DFT results

Calculations on a sheet of ordered VSSe0.5Te0.5 with RPBE yield a magnetic moment per atom of 0.3 Bohr magnetons per atom.

With WC, we obtain for PtPd4CoSi3 (Pm) a magnetic moment per atom of 0.1 Bohr magnetons per atom.

With PBE, we obtain for YCrO3 (R-3c, no. 167) (biaxially strained by -0.5% in the (0001) plane) a magnetic moment per atom of 0.0 Bohr magnetons per atom.

Calculations on HfVO4 (I41md, no. 109) with r2SCAN yield a magnetic moment per atom of 0.2 Bohr magnetons per atom.